{"compound": "Cs5BiO", "space_group": "Immm, orthorhombic", "method": "HSE06+D3", "heat of formation [eV/atom]": -0.7}